Simulation summary

Formula & Case & Functional & Remark & Result \\
\hline
fcc Cu(110) with an ordered adlayer of one O atom per primitive surface cell & primitive surface cell & LAK + Boltzmann transport & the same calculation in r2SCAN missed its lab check; the layer's order was imposed; the layer has no moiré or disorder to scatter from & degree of diffuse electron scattering, 1 - p (0 when purely specular) 0.262; excess resistivity × film thickness per surface, thick-film limit, mean over current directions 3.46 μΩ cm nm; (ρ − ρ_bulk)·d per surface of a thick film, current parallel to [1-10] 3.58 μΩ cm nm; (ρ − ρ_bulk)·d per surface of a thick film, current parallel to [001] 3.33 μΩ cm nm \\
fcc Rh(111) with one adsorbed Rh atom per cell & slab supercell with a 100 Å² surface area per side & PBEsol + Boltzmann transport & the same calculation in r2SCAN missed its lab check & degree of diffuse electron scattering, 1 - p (0 when purely specular) 0.804; one surface's contribution to (ρ − ρ0)d in a thick film 4.20 μΩ cm nm; σd (diffuse scattering, per defect) 18.2 Å²; surface-defect resistivity increase times thickness, referred to the clean surface, per 1 nm⁻² of defects 0.95 μΩ cm nm \\
P21/m AuAl(010) with one adsorbed C atom per cell & 160 Å² surface cell, cell with β = 92° & PBEsol + Boltzmann transport & the same calculation in r2SCAN missed its lab check on pure metals; includes a change of the whole surface's reconstruction; a wider cell would probably scatter more & degree of diffuse electron scattering, 1 - p (0 when purely specular) 0.483; excess resistivity × film thickness per surface, thick-film limit, mean over current directions 9.68 μΩ cm nm; (ρ − ρ_bulk)·d per surface of a thick film, current parallel to [100] 11.82 μΩ cm nm; added resistivity times thickness per surface of a thick film (current perpendicular to [100]) 7.53 μΩ cm nm; σd (diffuse scattering, per defect) 41.6 Å²; surface-defect resistivity increase times thickness, referred to the clean surface, per 1 nm⁻² of defects 8.34 μΩ cm nm \\
bcc Mo(211) roughened by 0.5 monolayer of its own atoms on random lattice sites and then with 4.1 Cl atoms per nm², deposited at random and annealed & averaged over 2 independent structures, in-plane cell area 146 Å² & PBEsol + Boltzmann transport & the same calculation in r2SCAN missed its lab check & degree of diffuse electron scattering, 1 - p (0 when purely specular) 0.809; excess resistivity × film thickness per surface, thick-film limit, mean over current directions 9.02 μΩ cm nm; (ρ − ρ_bulk)·d per surface of a thick film, current parallel to [1-1-1] 7.79 μΩ cm nm; (ρ − ρ_bulk)·d per surface of a thick film, current parallel to [01-1] 10.24 μΩ cm nm \\
CsCl-type NiAl(110) with one surface Ni vacancy per cell & slab supercell with a 93 Å² surface area per side & LAK + Boltzmann transport & the same calculation in r2SCAN missed its lab check on pure metals & degree of diffuse electron scattering, 1 - p (0 when purely specular) 0.403; excess resistivity × film thickness per surface, thick-film limit, mean over current directions 5.61 μΩ cm nm; (ρ − ρ_bulk)·d per surface of a thick film, current parallel to [001] 5.30 μΩ cm nm; (ρ − ρ_bulk)·d per surface of a thick film, current parallel to [1-10] 5.91 μΩ cm nm; σd (diffuse scattering, per defect) 16.4 Å²; surface-defect resistivity increase times thickness, referred to the clean surface, per 1 nm⁻² of defects 2.29 μΩ cm nm \\
D513 Ni2Al3(11-20) with one adsorbed H atom per cell & slab supercell with a 135 Å² surface area per side & PBEsol + Boltzmann transport & the same calculation in r2SCAN missed its lab check on pure metals & degree of diffuse electron scattering, 1 - p (0 when purely specular) 0.186; excess resistivity × film thickness per surface, thick-film limit, mean over current directions 5.17 μΩ cm nm; (ρ − ρ_bulk)·d per surface of a thick film, current parallel to [0001] 5.84 μΩ cm nm; (ρ − ρ_bulk)·d per surface of a thick film, current parallel to [1-100] 4.49 μΩ cm nm; σd (diffuse scattering, per defect) 10.2 Å²; surface-defect resistivity increase times thickness, referred to the clean surface, per 1 nm⁻² of defects 2.85 μΩ cm nm \\
fcc Ir(111) with one adsorbed Ti atom per cell & 102 Å² surface cell & PBEsol + SOC + Boltzmann transport & the same calculation in r2SCAN missed its lab check & degree of diffuse electron scattering, 1 - p (0 when purely specular) 0.686; one surface's contribution to (ρ − ρ0)d in a thick film 4.27 μΩ cm nm; σd (diffuse scattering, per defect) 19.5 Å²; surface-defect resistivity increase times thickness, referred to the clean surface, per 1 nm⁻² of defects 1.22 μΩ cm nm \\
I4/mmm Pt2Si(112) with a flat, clean surface & slab supercell with a 137 Å² surface area per side & LAK + Boltzmann transport & the same calculation in r2SCAN missed its lab check on pure metals & degree of diffuse electron scattering, 1 - p (0 when purely specular) 0.801; excess resistivity × film thickness per surface, thick-film limit, mean over current directions 23.99 μΩ cm nm; (ρ − ρ_bulk)·d per surface of a thick film, current parallel to [11-1] 20.51 μΩ cm nm; (ρ − ρ_bulk)·d per surface of a thick film, current parallel to [1-10] 27.45 μΩ cm nm; diffuse fraction (1 − p) for the unrelaxed atomic positions, 0 for mirror-like reflection 0.801; resistivity increase due to surface scattering times film thickness, per surface, for thick films with specularity set to zero 29.96 μΩ cm nm \\
body-centred cubic molybdenum (211) substrate with a thin melt-quenched SiO2 coating & 39×10¹⁴ atoms/cm² in the layer, 2-sample average, 146 Å² lateral cell & r2SCAN + Boltzmann transport & this method missed its lab check; a learned potential made the layer & degree of diffuse electron scattering, 1 - p (0 when purely specular) 0.726; excess resistivity × film thickness per surface, thick-film limit, mean over current directions 8.33 μΩ cm nm; (ρ − ρ_bulk)·d per surface of a thick film, current parallel to [1-1-1] 7.38 μΩ cm nm; (ρ − ρ_bulk)·d per surface of a thick film, current parallel to [01-1] 9.28 μΩ cm nm \\
copper-terminated C2/m CuAl(001) with an atomically flat, uncontaminated surface & cut with its top layer 1.33 Å above the next (Al/Cu) layer, primitive surface cell, cell with β = 125° & r2SCAN + Boltzmann transport & this method missed its lab check on pure metals & degree of diffuse electron scattering, 1 - p (0 when purely specular) 0.453; excess resistivity × film thickness per surface, thick-film limit, mean over current directions 10.61 μΩ cm nm; (ρ − ρ_bulk)·d per surface of a thick film, current parallel to [010] 5.15 μΩ cm nm; (ρ − ρ_bulk)·d per surface of a thick film, current parallel to [100] 16.09 μΩ cm nm; diffuse fraction (1 − p) for the unrelaxed atomic positions, 0 for mirror-like reflection 0.446; resistivity increase due to surface scattering times film thickness, per surface, for thick films with specularity set to zero 23.45 μΩ cm nm \\
CsCl-type IrAl(110) with a flat, clean surface & 101 Å² surface cell & r2SCAN + Boltzmann transport & this method missed its lab check on pure metals & degree of diffuse electron scattering, 1 - p (0 when purely specular) 0.248; excess resistivity × film thickness per surface, thick-film limit, mean over current directions 10.79 μΩ cm nm; (ρ − ρ_bulk)·d per surface of a thick film, current parallel to [001] 1.54 μΩ cm nm; (ρ − ρ_bulk)·d per surface of a thick film, current parallel to [1-10] 19.76 μΩ cm nm; diffuse fraction (1 − p) for the unrelaxed atomic positions, 0 for mirror-like reflection 0.254; resistivity increase due to surface scattering times film thickness, per surface, for thick films with specularity set to zero 43.45 μΩ cm nm \\
hcp Ru(11-20) with one surface Ru vacancy per cell & slab supercell with a 80 Å² surface area per side & PBEsol + Boltzmann transport & the same calculation in r2SCAN missed its lab check & degree of diffuse electron scattering, 1 - p (0 when purely specular) 0.811; excess resistivity × film thickness per surface, thick-film limit, mean over current directions 6.27 μΩ cm nm; (ρ − ρ_bulk)·d per surface of a thick film, current parallel to [0001] 3.63 μΩ cm nm; (ρ − ρ_bulk)·d per surface of a thick film, current parallel to [1-100] 8.90 μΩ cm nm; σd (diffuse scattering, per defect) 15.4 Å²; surface-defect resistivity increase times thickness, referred to the clean surface, per 1 nm⁻² of defects 1.19 μΩ cm nm \\
Os2Al3-type Ru2Al3(110) with 16.1 O atoms per nm², deposited at random and annealed & mean of 2 samples, 155 Å² surface cell & LAK + Boltzmann transport & the same calculation in r2SCAN missed its lab check on pure metals; a lower electronic state was found but not used & degree of diffuse electron scattering, 1 - p (0 when purely specular) 0.852; excess resistivity × film thickness per surface, thick-film limit, mean over current directions 43.72 μΩ cm nm; (ρ − ρ_bulk)·d per surface of a thick film, current parallel to [1-10] 27.71 μΩ cm nm; (ρ − ρ_bulk)·d per surface of a thick film, current parallel to [001] 59.75 μΩ cm nm \\
bcc W(100) roughened by 0.25 monolayer of its own atoms on random lattice sites & averaged over 2 independent structures, in-plane cell area 161 Å² & PBEsol + Boltzmann transport & the same calculation in r2SCAN missed its lab check; the bare face reconstructs in this cell & degree of diffuse electron scattering, 1 - p (0 when purely specular) 0.832; one surface's contribution to (ρ − ρ0)d in a thick film 14.40 μΩ cm nm \\
interface between CsCl-type RuAl(110) and a thin melt-quenched Ru overlayer & 32×10¹⁴ atoms/cm² in the layer, 2-sample average, 101 Å² lateral cell & LAK + Boltzmann transport & the same calculation in r2SCAN missed its lab check on pure metals; a learned potential made the layer; so thin a layer can crystallize, which makes the result depend on the cell & degree of diffuse electron scattering, 1 - p (0 when purely specular) 0.574; excess resistivity × film thickness per surface, thick-film limit, mean over current directions 6.28 μΩ cm nm; (ρ − ρ_bulk)·d per surface of a thick film, current parallel to [001] 2.50 μΩ cm nm; (ρ − ρ_bulk)·d per surface of a thick film, current parallel to [1-10] 10.07 μΩ cm nm \\
MnP-type PdSi(010) with a flat, clean surface & 137 Å² surface cell & r2SCAN + Boltzmann transport & this method missed its lab check on pure metals & degree of diffuse electron scattering, 1 - p (0 when purely specular) 0.448; excess resistivity × film thickness per surface, thick-film limit, mean over current directions 10.31 μΩ cm nm; (ρ − ρ_bulk)·d per surface of a thick film, current parallel to [100] 8.03 μΩ cm nm; (ρ − ρ_bulk)·d per surface of a thick film, current parallel to [001] 12.58 μΩ cm nm; diffuse fraction (1 − p) for the unrelaxed atomic positions, 0 for mirror-like reflection 0.441; resistivity increase due to surface scattering times film thickness, per surface, for thick films with specularity set to zero 22.99 μΩ cm nm \\